## amorphous Ga-Zn oxide (Ga:Zn = 5:1), Ga atom (bonded to 4 O; to 5 O without the defect; 2.30 Å from the defect) at interstitial H (charge +1; as a hydroxyl; nearest metals Ga at 2.3 Å, Ga at 2.4 Å, Ga at 2.5 Å, Ga at 2.5 Å and Ga at 3.1 Å)
r2SCAN meta-GGA results
remark: such values missed their lab check; a learned potential made the glass
⁷¹Ga QCC (C_Q): -20.2 MHz
η_Q: 0.77

## monoclinic hafnia (P21/c), osmium dopant on a hafnium site (Os_Hf), M_tot = 0 μ_B at q = -2, M_tot = 1 μ_B at q = -3
HSE06 hybrid DFT results
remark: a lower electronic state was found; one charge is never the lowest (negative U); such values missed their lab check
reorganisation energy λ for q = -2, starting at the q = -3 equilibrium geometry: 2.17 eV

## Ru(0001), with a quarter layer of O in hcp hollows (2×2), surface Ru atom (bonded to H and 9 Ru, and to S of the adsorbate; 1.2 Å below the adsorbate-free surface's top heavy atom) beside the adsorbed product of the step H2S → SH* + H* (H2S dissociates at a bond to H), coverage 0.99 per nm²
PBEsol ΔSCF on r2SCAN+rVV10 geometries results
remark: the product may have lower forms
Ru 3d5/2 core-level binding energy (CLBE, Fermi-level reference, aligned to one measured peak): 279.84 eV
ΔBE(Ru 3d5/2) vs. the substrate peak: -0.15 eV

## P42/nmc-phase HfO2 whose cation sites are 3.12% Mg and whose O sites are 1.56% vacant, the vacancies compensating the dopant, lattice-matched to the polar phase's (001) plane under +1% biaxial strain, own minimum-energy orientation, cation disorder from a single Hf31MgO63 SQS
r2SCAN+rVV10 results
remark: the tetragonal cell is distorted, and is tetragonal only on average
effective coordination number of magnesium: 4.5
average first-shell bond length of Mg: 2.046 Å
effective coordination number of hafnium: 6.4
average first-shell bond length of Hf: 2.127 Å
effective coordination number of oxygen: 3.3
average first-shell bond length of O: 2.127 Å

## breakdown of CH3N(CH)CH3 already adsorbed on Al/Ni-terminated NiAl(110) into N(CH3)2* and CH*
harmonic transition-state theory on r2SCAN+rVV10//rev-vdW-DF2 results
remark: the same calculation in rev-vdW-DF2 missed its lab check on barriers
log10(k_f/s⁻¹) at 200 °C: 4.5
log10(k_f/s⁻¹) at 300 °C: 6.2
log10(k_f/s⁻¹) at 400 °C: 7.3
300 °C reverse rate constant per site at unit coverages, log10(k/s⁻¹): 4.8

## gaseous AlMeCl, name: chloro(methyl)aluminium
PBE0-D3(BJ)//ωB97X-D3(BJ) results
remark: not checked against measurements
vertical ionization energy: 7.90 eV
EA (vertical): 1.03 eV
AEA: 1.41 eV
negative-ion vertical detachment energy: 1.75 eV

## amorphous InGaZnO4 surface with an OH density of 6.9 nm⁻², etch step *Ga + *OH + HBr(g) → *Ga-Br + H2O(g) (HBr turning OH into H2O, with its Br going to Ga), surface unit cell of 1.16 nm²
rev-vdW-DF2//r2SCAN+rVV10 results
remark: not checked against measurements; no saddle was found; one patch of a glass that a learned potential made; the barrier from the intact adsorbed state is unknown; the surface is metastable, as it has a lower form
overall activation energy with desorption included, taken as the largest climb from any state to a later one: 0.64 eV

## the Σ83 (119)[1-10] symmetric tilt grain boundary in rock-salt TiC
r2SCAN meta-GGA results
remark: not checked against measurements; a lower structure may exist
grain boundary energy: 2.051 J/m²
volume expansion per unit grain boundary area: 0.50 Å

## isolated neutral Ne–Sn diatomic system, lowest state found, head-on (180° c.m. scattering), c.m. energies
scalar-relativistic r2SCAN results
remark: not checked against measurements
distance of closest approach at 1 eV: 2.023 Å
distance of closest approach at 3 eV: 1.758 Å
distance of closest approach at 10 eV: 1.474 Å
distance of closest approach at 30 eV: 1.231 Å
distance of closest approach at 100 eV: 0.974 Å
distance of closest approach at 300 eV: 0.725 Å

## the product complex of the gas-phase abstraction MoCl5 + CH3 → MoCl4 + CH3Cl, triplet
ωB97X-D3(BJ) results
Mo-Cl bond length (bond that breaks during the reaction): 2.65 Å
Mo-Cl Mayer bond order (bond broken by the reaction): 0.38
d(C–Cl) for the bond formed by the reaction: 1.78 Å
Mayer bond order of the new C–Cl bond made by the reaction: 0.91

## amorphous mixed oxide of indium, gallium and zinc in the atomic proportions 10:1:1, O atom (bonded to 4 In at 2.16 to 2.41 Å), quenched, defect-free, sample ID 2
LAK on r2SCAN geometries results
remark: such values missed their lab check; a learned potential made the glass
C_Q(¹⁷O): -1.42 MHz

## amorphous mixed oxide of indium, gallium and zinc in the atomic proportions 1:1:2, O atom (neighbours Zn at 1.94 Å (which has 4 O), In at 2.13 Å (5 O), In at 2.27 Å (4 O), In at 2.38 Å (5 O); 3.78 Å from the defect) at an O vacancy (charge 0; the missing O was bonded to 2 In and 1 Ga; nearest metals In at 2.0 Å, In at 2.4 Å, Ga at 2.6 Å, Zn at 3.1 Å and In at 3.8 Å), 1 eV line broadening, absolute energy scale set by the measured peak of ZnO
r2SCAN with a full core hole results
remark: such values missed their lab check; a learned potential made the glass
rising-edge energy at 0.25 Mb in the O K-edge absorption spectrum: 531.21 eV
center of mass of the O K-edge XAS spectrum between 528 and 548 eV: 538.15 eV
photon energy of the 1st of 4 absorption maxima at the oxygen K edge: 532.6 eV
E_peak (O K-edge XAS, 2nd of 4 peaks): 534.6 eV
hν at O K-edge XAS peak 3 of 4: 537.5 eV
E_peak (O K-edge XAS, peak 4 of 4): 546.7 eV